aluminum (Al) in Fm-3m, O-S pair (interstitial O and S off-centre on a vacant Al site), 108-site supercell, 2.94 Å apart, sharing 1 host neighbour, O beside 4 Al, S beside 3 Al by r2SCAN -> relaxation volume change ΔV_rel on pairing 0.4 Å^3, maximum host-atom displacement 0.20 Å, O Bader charge -1.85 e, shortest oxygen-aluminum distance 1.87 Å, S Bader charge -1.75 e, shortest sulfur-aluminum distance 2.37 Å
copper (Cu) in Fm-3m, H-O pair (interstitial H and interstitial O), 108-site supercell, 2.64 Å apart, sharing 2 host neighbours, H beside 6 Cu, O beside 6 Cu by r2SCAN -> relaxation volume change ΔV_rel on pairing -0.1 Å^3, maximum host-atom displacement 0.20 Å, H Bader charge -0.29 e, shortest hydrogen-copper distance 1.78 Å, O Bader charge -1.15 e, shortest oxygen-copper distance 1.96 Å